r²SCAN predicts that Ag3Hf2F14 (space group P-1, #2) has a net spin moment of 0.0 Bohr magnetons per atom.